Simulation summary

PET-OMat-S (machine-learned potential) run on NaAs (P212121) finished: shear modulus (VRH average) = 7.80 GPa, Young's modulus (Voigt–Reuss–Hill average) = 20.98 GPa, Poisson's ratio (Hill) = 0.344, longitudinal wave speed cL in a polycrystal = 3.174 km s⁻¹, transverse wave speed cT in a polycrystalline solid = 1.547 km s⁻¹, Debye temperature derived from elastic moduli = 177.1 K
PET-OMat-S (machine-learned potential) run on Ni₂Pd₄Ge₂Si (Pm) finished: shear modulus (VRH average) = 40.77 GPa, Young's modulus (Voigt–Reuss–Hill average) = 111.9 GPa
SevenNet-l3i5 (machine-learned potential) run on FeCoNiSi6 (Imm2) finished: shear modulus (VRH average) = 30.70 GPa, Young's modulus (Voigt–Reuss–Hill average) = 87.15 GPa, Poisson's ratio (Hill) = 0.419, longitudinal wave speed cL in a polycrystal = 6.710 km s⁻¹, transverse wave speed cT in a polycrystalline solid = 2.499 km s⁻¹, Debye temperature derived from elastic moduli = 360.7 K
EAM (force field) run on B2 CoAl, at the lattice parameters of CoFe finished: shear modulus (VRH average) = 70.94 GPa, Young's modulus (Voigt–Reuss–Hill average) = 195.5 GPa, C11 = 299.3 GPa, C12 = 249.9 GPa, C44 = 138.7 GPa, Poisson's ratio (Hill) = 0.378 [measured: unstrained CoAl (B2, Pm-3m): Young's modulus 294 GPa]
r2SCAN meta-GGA run on antiperovskite Fe₃GaC (remark: doubtful) finished: shear modulus (VRH average) = 80.12 GPa, Young's modulus (Voigt–Reuss–Hill average) = 208.9 GPa, C11 = 345.6 GPa, C12 = 93.36 GPa, C44 = 58.64 GPa, Poisson's ratio (Hill) = 0.304
PET-OMAD-S (machine-learned potential) run on Ba (Im-3m) finished: shear modulus (VRH average) = 5.41 GPa, Young's modulus (Voigt–Reuss–Hill average) = 13.01 GPa, C11 = 13.54 GPa, C12 = 4.14 GPa, C44 = 5.95 GPa, Poisson's ratio (Hill) = 0.202 [measured: shear modulus 4.84 GPa, Young's modulus 13 GPa (bcc), C11 12.6 GPa (single crystal), C12 8 GPa (single crystal), C44 9.5 GPa (single crystal), Poisson's ratio 0.28 (bcc)]
MACE-MPA-0 (machine-learned potential) run on MgZn₅O₆ (Cm) finished: shear modulus (VRH average) = 40.90 GPa, Young's modulus (Voigt–Reuss–Hill average) = 111.0 GPa
MACE-MPA-0 (machine-learned potential) run on TiSiO₄ (P3̄m1) finished: shear modulus (VRH average) = 27.17 GPa, Young's modulus (Voigt–Reuss–Hill average) = 75.31 GPa, C11 = 141.2 GPa, C12 = 82.80 GPa, C13 = 86.22 GPa, C33 = 218.9 GPa
CHGNet 0.3.0 (machine-learned potential) run on Heusler Co₂MnGa finished: shear modulus (VRH average) = 44.74 GPa, Young's modulus (Voigt–Reuss–Hill average) = 124.4 GPa, C11 = 228.1 GPa, C12 = 168.9 GPa, C44 = 59.07 GPa, Poisson's ratio (Hill) = 0.390
DFT (PBE) run on NbAs (I41md) finished: shear modulus (VRH average) = 88.29 GPa, Young's modulus (Voigt–Reuss–Hill average) = 224.2 GPa, C11 = 268.1 GPa, C12 = 139.7 GPa, C13 = 110.9 GPa, C33 = 217.8 GPa
PET-MAD-S 1.6 (machine-learned potential) run on Pb₂MgS₃ (P3̄m1) finished: shear modulus (VRH average) = 32.08 GPa, Young's modulus (Voigt–Reuss–Hill average) = 82.05 GPa, C11 = 92.71 GPa, C12 = 39.70 GPa, C13 = 46.48 GPa, C33 = 109.0 GPa
DFT (PBEsol) run on Cs₂AgYF₆ (Fm3̄m) finished: shear modulus (VRH average) = 11.06 GPa, Young's modulus (Voigt–Reuss–Hill average) = 30.59 GPa, C11 = 58.66 GPa, C12 = 35.67 GPa, C44 = 10.78 GPa